Calculated properties

## CoPtGeSi in P21, (100) surface, 9.5 Å film
PET-OMat-S (machine-learned potential) results
surface energy γ: 0.65 J/m²

## In2GaSe4, freestanding sheet
PW91 results
density of states within about 0.4 eV of the Fermi energy: 0.347 states/eV per atom